Computed values

Formula	Symmetry	Case	Functional	Remark	E_rel (reference: Cm ordering, 68% unlike pairs) [meV per atom]
Cu2HgAl2S5	P1, triclinic	ordered Cm structure with 37% unlike-atom pairs	HSE	doubtful: it includes the strain energy of another functional's geometry	113.4